Simulation summary

## monoclinic Sr4TiSnO8 in C2/m
r2SCAN results
remark: doubtful: the cell and its end members may not have kept one structure
formation energy referenced to the Cmce phases of Sr2SnO4 and Sr2TiO4: 4.751 meV atom⁻¹

## monoclinic Cd2Hg2ZnSTe4 in Cm
mBJ results
calculated energy band gap: 0.88 eV

## Sc8Zr2ZnHg in I4/mmm
vdW-DF-cx results
DOS within ~0.4 eV of E_F: 1.414 states/eV per atom

## trigonal WTaC2 in P-3m1, on the lattice of TiTaC2
PBEsol results
DOS within ~0.4 eV of E_F: 0.390 states/eV per atom

## AgTlSnCl6 in P312
PBEsol results
bulk elastic modulus: 18 GPa

## Ni3N in P6322, +2.4% biaxial strain in the (10-10) plane
PBEsol results
volume per atom: 9.7 Å³ per atom

## Ta2HfB6 in P6/mmm
r2SCAN results
volume per atom: 9.3 Å³ per atom

## TaAl2 in P6/mmm
EAM (force field) results
remark: doubtful: it relaxed to a cell whose proportions differ from the given one's by over 8%; without LO-TO splitting
ω_max(Γ): 248 cm⁻¹